formula & case & method & remark & thermochemical threshold energy at 0 K [eV] \\
\hline
electron-attachment-induced fragmentation of vapor-phase MoF5Cl into MoF5⁻ and neutral Cl & - & r²SCAN-D4//ωB97X-D3(BJ) & not checked against measurements & -0.36 \\
the gas-phase dissociative electron attachment e⁻ + GaF3(NCMe) → GaF3⁻ + MeCN & NCMe: acetonitrile & PBE0-D3(BJ)//ωB97X-D3(BJ) & not checked against measurements & -0.71 \\
gas-phase ion-pair dissociation e⁻ + CF3CHO → CF3CO⁺ + H⁻ + e⁻ & parent molecule: trifluoroacetaldehyde & ωB97M-V//ωB97X-D3(BJ) & not checked against measurements & 11.68 \\
the gas-phase dissociative ionization e⁻ + RuH2(CO)2 → RuH(CO)2 + H⁺ + 2 e⁻ & - & PBE0-D3(BJ)//ωB97X-D3(BJ) & not checked against measurements & 16.45 \\
formation of the AlCl(NSi2H6)⁺/Cl⁻ ion pair (cation rearranged) in electron collisions with free AlCl2(NSi2H6) molecules & - & PBE0-D3(BJ)//ωB97X-D3(BJ) & not checked against measurements & 8.28 \\
gas-phase ion-pair dissociation e⁻ + WFCl3 → WCl3⁺ + F⁻ + e⁻ & - & CCSD(T)//ωB97X-D3(BJ) & not checked against measurements; a ground state's spin is unsure & 9.91 \\
HNC + H⁺ + 2e⁻ channel in the electron ionization of gas-phase HCNH & parent molecule: iminomethyl radical & PBE0-D3(BJ)//ωB97X-D3(BJ) & not checked against measurements & 15.19 \\
gas-phase dipolar dissociation e⁻ + W(C6H6)2 → W(C6H6)⁻ + C6H6⁺ + e⁻ & - & B2GP-PLYP-D3(BJ)//ωB97X-D3(BJ) & not checked against measurements; a ground state's spin is unsure & 12.61 \\
electron-attachment-induced fragmentation of vapor-phase SnF2Cl into SnF2⁻ and neutral Cl & - & PBE0-D3(BJ)//ωB97X-D3(BJ) & not checked against measurements & 0.53 \\
gas-phase DEA reaction C2F3I + e⁻ → C2F3 + I⁻ & parent molecule: trifluoroiodoethylene & PBE0-D3(BJ)//ωB97X-D3(BJ) & not checked against measurements & -0.10 \\
gas-phase ion-pair formation e⁻ + GeH3(SiMe3) → GeH2(SiMe3)⁺ + H⁻ + e⁻ & - & ωB97M-V//ωB97X-D3(BJ) & not checked against measurements & 9.49 \\
gas-phase dissociative electron attachment e⁻ + NbMe5 → NbMe4⁻ + CH3 & - & B2GP-PLYP-D3(BJ)//ωB97X-D3(BJ) & not checked against measurements & 1.29 \\
gas-phase ion-pair formation e⁻ + MeCH=NH → CH3CHN⁺ (rearranged) + H⁻ + e⁻ & parent molecule: ethanimine & r²SCAN-D4//ωB97X-D3(BJ) & not checked against measurements & 9.53 \\
gas-phase dissociative ionization e⁻ + RhCp(NMe3) → Rh(NMe3)⁺ + Cp + 2 e⁻ & - & B2GP-PLYP-D3(BJ)//ωB97X-D3(BJ) & not checked against measurements; a ground state's spin is unsure & 9.21 \\
gas-phase dissociative ionization e⁻ + AlMe3(NMe3) → AlMe2(NMe3)⁺ + CH3 + 2 e⁻ & - & B2GP-PLYP-D3(BJ)//ωB97X-D3(BJ) & not checked against measurements & 8.21 \\
gas-phase electron–WO(NH2)2 collision process yielding the W(NH2)2⁺ fragment ion, a neutral O atom and 2 free electrons & - & B2GP-PLYP-D3(BJ)//ωB97X-D3(BJ) & not checked against measurements & 14.71 \\